DFT results

We ran WC on Sn2CGe(11-20) surface (R3m) (7.7 Å film) (remark: doubtful: it includes the strain energy of another functional's geometry) and found that its surface formation energy is 0.6 J/m^2.
We ran LDA on IrInBi(110) surface (F-43m) (4.6 Å film) and found that its DOS within ~0.2 eV of EF is 0.620 states/eV per atom.
We ran HSE06@PBE on a (10-11) film of LiNbO3 (about 9 Å thick) and found that its theoretical minimum direct band gap is 5.601 eV.
We ran AM05 on Li substituting for Mg in MgCuSn (F-43m) (1 in 8) (remark: doubtful: it includes the strain energy of another functional's geometry) and found that its substitution energy is 0.2 eV.